Calculated properties

LAK on r²SCAN geometries run on amorphous In-Ga-Zn-O (In:Ga:Zn = 3:1:2), In atom (bonded to 6 O; 2.29 Å from the defect) at an O vacancy (charge +2; the missing O was bonded to 2 In and 1 Zn; nearest metals Zn at 2.0 Å, In at 2.3 Å, In at 2.6 Å, Ga at 3.2 Å and Zn at 3.3 Å) (remark: such values missed their lab check, which had only other elements; a learned potential made the glass; the sign means little, as η is near 1) finished: quadrupole coupling C_Q of ¹¹⁵In = 167 MHz
LAK on r²SCAN geometries run on amorphous In2O3, In atom (bonded to 5 O; 3.83 Å from the defect) at interstitial H (charge -1; as H on metal; nearest metals In at 1.8 Å, In at 2.0 Å, In at 2.5 Å, In at 3.3 Å and In at 3.7 Å) (remark: such values missed their lab check, which had only other elements; a learned potential made the glass; usually not the lowest form at this charge) finished: quadrupole coupling C_Q of ¹¹⁵In = 104 MHz